At the transition-state theory on rev-vdW-DF2//r²SCAN+rVV10 (no better than guessing on published processes) level, the initial uptake of MoO2Cl2 after the inhibitor bis(dimethylamino)dimethylsilane (100 Pa; a full layer wherever it stays) on bare Mo(110) versus AlN(0001), with NH₂ on three in four of the top Al atoms and NH₃ on the rest (p_precursor = 10 Pa) (remark: this method missed its lab check on sticking probabilities; first steps on ideal surfaces, not a film's selectivity; the limits are for a further step that takes 1 s or no time; this approach missed its lab check on selectivity; uptake on AlN is rough; uptake on Mo(110) is rough) shows a lower limit of log10 of the uptake rate on Mo(110) over that on AlN (250 °C) of 3.9, a lower limit of log10 of the uptake rate on Mo(110) over that on AlN (400 °C) of 4.3, a lower limit of log10 of the uptake rate on Mo(110) over that on AlN (550 °C) of 4.3, a upper limit of log10 of the uptake rate on Mo(110) over that on AlN (250 °C) of 7.1, a upper limit of log10 of the uptake rate on Mo(110) over that on AlN (400 °C) of 6.8 and a upper limit of log10 of the uptake rate on Mo(110) over that on AlN (550 °C) of 6.3.